At the ωB97X-D3(BJ) level, the reactant complex of the gas-phase oxidative addition IrCl(CO)2 + SiH2Cl2 → Ir(SiH2Cl)Cl2(CO)2 (singlet) shows a Si–Cl distance (bond broken in the reaction) of 2.13 Å, a silicon-chlorine bond order from Mayer analysis for the bond that the reaction breaks of 0.89, an Ir–Si separation for the bond created by the reaction of 3.66 Å, a Mayer bond order of the Ir–Si bond formed in the reaction of 0.00, an Ir–Cl separation for the bond created by the reaction of 2.43 Å and a Mayer bond order of the Ir–Cl bond formed in the reaction of 0.39.

According to ωB97X-D3(BJ), gaseous BH(NEt2)⁻ (singlet, anion of: (diethylamido)hydridoboron) (remark: the ion is at best metastable) has a central atom–ligand distance d(B–H) of 1.249 Å, a R_B–N of 1.438 Å and an angle subtended at B by H and N of 106 degrees.

At the r²SCAN level, a Zn atom (neighbours O at 1.89, 1.93 and 2.03 Å; H at 1.66 Å; nearest metal Zn at 2.90 Å; 1.66 Å from the defect) at interstitial H (charge 0; as H on metal; nearest metals Zn at 1.7 Å, Zn at 1.8 Å, Zn at 2.5 Å, Zn at 3.1 Å and In at 3.3 Å) in amorphous ternary oxide containing indium and zinc in a mole ratio of 1 to 2 (remark: a learned potential made the glass; the structure isn't a minimum in HSE06; the isotropic part lacks core polarization; this form is never the stable one in HSE06) shows a ⁶⁷Zn Fermi contact coupling constant of -7.3 MHz, a ⁶⁷Zn hyperfine tensor eigenvalue closest to zero of 4.6 MHz, a principal value of A(⁶⁷Zn) with the second-largest magnitude of -9.2 MHz and a ⁶⁷Zn hyperfine coupling Azz (largest-magnitude principal value) of -17.2 MHz.

According to ωB97M-V//r²SCAN+rVV10, the reaction O-Si(OEt)3* + H2O → O-Si(OH)(OEt)2* + EtOH (co-reactant's ligand exchange; following O-H* + Si(OEt)4 → O-Si(OEt)3* + EtOH; the grafted Si is bonded to one O of the surface) on amorphous SiO2 with 4.1 OH groups per square nanometer (slab model with a 1.45 nm² lateral cell) (remark: not checked against measurements; one patch of a glass that a learned potential made) has a ΔE_ads before reaction (negative if bound) of -0.47 eV, a ΔE_rxn from the separated reactants to the separated products of 0.32 eV, a reaction energy from separated reactants to separated products, best site found of 0.12 eV, a product-complex energy relative to the separated reactants (products adsorbed, not yet desorbed) of 0.01 eV and an E_des (product) of 0.31 eV.

According to non-spin-polarized r²SCAN+rVV10//rev-vdW-DF2 in VASP, the surface reaction HCO(a) → CH(a) + O(a) over RhAl(110) (remark: the same calculation in rev-vdW-DF2 missed its lab check; these minima needn't be the lowest) has an activation barrier of the forward step, referenced to the local minimum just before the saddle point of 1.136 eV and a reverse barrier from the local minimum just after the transition state of 1.061 eV.

According to r²SCAN + Boltzmann transport with a constant relaxation time, C15 ZrMo2 (Fd-3m) (r2SCAN structure) (remark: this method missed its lab check on Hall coefficients for a constant mean free path) has an ordinary Hall effect (OHE) coefficient at 295 K (weak field, negative for electrons) of 1.15 ×10⁻¹⁰ m³/C.

At the r²SCAN level, substitutional N at the O site in amorphous InGaZnO4 quenched at 270 K/ps (O site, pre-defect bonds 1.90/2.04 Å to Ga and 2.12/2.30 Å to In, EF = EC, vs. ½N2 and ½O2) (remark: a learned potential made the glass; not checked against measurements, and a related check on crystals missed; a single hole may be bound too weakly; one site in one model) shows a formation energy in charge state 0 of 4.91 eV.

According to rev-vdW-DF2 + harmonic transition-state theory, outward diffusion of S at the Al-terminated RuAl(100) surface (1.4 S atoms/nm², from its most stable site up to 2.15 Å deep to that on the surface) (remark: not checked against measurements; a host atom moved far off its site; metastable, as a structure with a displaced host atom lies over 1 eV lower; the saddle leads to a state with a displaced host atom) has a log₁₀ rate constant (s⁻¹) at 200 °C of 3.9, a log₁₀ rate constant (s⁻¹) at 300 °C of 5.5 and a log₁₀ rate constant (s⁻¹) at 400 °C of 6.5.

According to HSE, substrate-free 1L-GaS with one adsorbed Ga atom (remark: such values missed their lab check) has a donor level (1+/0) above Ev of 2.51 eV, a donor ionization energy (1+/0) of 0.73 eV, a (+1/0) transition level referenced to vacuum of -4.27 eV, an acceptor ionization energy (0/1-) of 2.63 eV, an acceptor level (0/1-) below Ec of 0.60 eV and a (0/-1) transition level referenced to vacuum of -4.14 eV.

According to transition-state theory on r²SCAN+rVV10, the reaction CoCp2 → C10H9Co* + H* (by C-H scission; CoCp2 = bis(cyclopentadienyl)cobalt) at a full inhibitor layer of bis(dimethylamino)dimethylsilane (bound by SiMe2(NMe2)2 → SiC6H17N2* + ½ H2; 0.7 per nm²) on clean Co(0001) surface (in-plane cell area 1.47 nm², pressure of the gas 10 Pa) (remark: not checked against measurements; assumes that the H is carried off; its electronic state is in doubt; with estimated vibrations) has a base-10 logarithm of the per-site net rate in s⁻¹ at 150 °C, assuming no competing reactions of 4.3, a base-10 logarithm of the per-site net rate in s⁻¹ at 250 °C, assuming no competing reactions of 4.2 and a base-10 logarithm of the per-site net rate in s⁻¹ at 350 °C, assuming no competing reactions of 4.2.

At the RPBE level, grain boundary diffusion of Ni along the Σ5 (210)[001] symmetric tilt grain boundary in fcc Ag (remark: the same calculation in r2SCAN missed its lab check; may depend on the cell's width) shows a segregation energy relative to the most stable site in bulk Ag (negative = favourable) of -0.26 eV.

According to GGA-PBEsol, Zn and Ta co-doped wurtzite AlN (33.3% and 16.7% of cation sites, respectively) (0 GPa, Al24Zn16Ta8N48 quasirandom supercell, single configuration) (remark: the same calculation in r2SCAN+rVV10 missed its lab check; linear only in small strains) has a square of the thickness-mode electromechanical coupling factor kt of 11.8 %.